Simulation summary

## lithium iodide(1 1 0) slab [Fm-3m], 8.4 Å thick film
HSE06 results
⟨dNN⟩: 2.740 Å
film thickness (nucleus to nucleus): 6.725 Å
shortest interatomic distance d_min: 2.713 Å

## MoTaN [P4/nmm], lanthanum incorporated on the tantalum sublattice (La_Ta), 1 out of 8
HSE06 results
ΔE_sub: 1.97 eV

## Cd2OSe [I-42d], bismuth incorporated on the cadmium sublattice (Bi_Cd), 1 out of 16
HSE06 results
calculated largest Eg near the Fermi energy: 1.254 eV
calculated HOMO-LUMO energy gap ΔEHL: 0.000 eV

## antimony(III) oxide [P2_1/c]
PBEsol results
mean separation ⟨d⟩ between antimony and its 5 closest neighbors: 2.277 Å

## W4VNb5(1 0 1) slab [P4/mmm], 9.4 Å thick film
HSE12 results
density of states N(E) averaged over approximately EF ± 0.2 eV: 0.588 states/eV per atom

## ZrY14La [P4/mmm], neutral lanthanum-on-yttrium antisite defect (La_Y) (site 4 of 5), 32-atom cell, chemical potentials of the pure elements
PBEsol results
formation energy: 0.03 eV

## CaY8 [I4/mmm], (110) surface, 15.0 Å film
HSE06 results
workfunction: 2.75 eV

## NiHfP(0 1 0) slab [Pnma], 3.7 Å thick film
PBEsol results
workfunction: 4.33 eV

## AlLa5Mg4(1 1 0) slab [P4/mmm], 8.2 Å thick film
PBEsol results
density of states N(E) averaged over approximately EF ± 0.2 eV: 1.001 states/eV per atom

## Pd2La2Mg [P4/mbm], neutral helium interstitial (He_i), 30-atom cell, chemical potentials of the pure elements
PET-OMAD-S (machine-learned potential) results
formation energy: 0.83 eV

## RuRb2Cl5Br(1 0 0) slab [I4mm], 7.0 Å thick film
WC results
remark: doubtful: it includes the strain energy of another functional's geometry
surface energy: 0.14 J m⁻²

## tetragonal sodium thioantimonate(1 0 0) slab, 10.6 Å thick film
r2SCAN results
conduction band minimum below the vacuum level: 3.85 eV